Calculated properties

| crystal | case | functional | remark | harmonic wavenumber [cm-1] |
|---|---|---|---|---|
| hydroxylated α-cristobalite SiO2(101) (single silanols, 4.9 OH/nm²) | band of the O-H stretch of OH bonded to Si (one mode per cell) at the reacting site before the step O-SiMe3* + Al2Me6 → O-Al2Me5* + SiMe4 (earlier: SiMe3(NMe2) binds at O-H and loses NMe2 as HNMe2), in-plane cell area of 1.6 nm² | DFT-PBEsol | such values missed their lab check in r2SCAN+rVV10 | 3608 |